First-principles data

* Ca₂TiMnO₆ (P4/mmm): PBE (remark: not the ground state) volume 11 Å³ per atom
* In₃GaAs₄ (P4̄3m): MACE-MPA-0+D3(BJ) (machine-learned potential) volume 27 Å³ per atom